{"formula": "molecule of N2 occupying an interstice in an amorphous oxide of In and Zn in the atomic ratio 1:2", "case": "charge 0, as an N2 molecule, with N bonded to no metal, and N bonded to In at 2.45 Å", "xc": "DFT (r2SCAN)", "remark": "a learned potential made the glass", "N-N bond length [Å]": 1.098, "highest harmonic wavenumber of the defect's atoms, with the host held [cm-1]": 2338, "mean Bader charge of that N [e]": -0.07}
{"formula": "an interstitial N2 molecule in amorphous InGaZnO4 of low density (5.53 g/cm³)", "case": "charge 0, as an N2 molecule, with N bonded to no metal, and N bonded to no metal", "xc": "DFT (r2SCAN)", "remark": "a learned potential made the glass", "N-N bond length [Å]": 1.092, "highest harmonic wavenumber of the defect's atoms, with the host held [cm-1]": 2423, "mean Bader charge of that N [e]": -0.01}
{"formula": "interstitial N2 molecule in amorphous In-Ga-Zn oxide (In:Ga:Zn = 3:2:1)", "case": "total charge 0, nitrogen present as molecular N2, not bound to any metal atom", "xc": "DFT (r2SCAN)", "remark": "a learned potential made the glass", "N-N bond length [Å]": 1.093, "highest harmonic wavenumber of the defect's atoms, with the host held [cm-1]": 2399, "mean Bader charge of that N [e]": -0.03}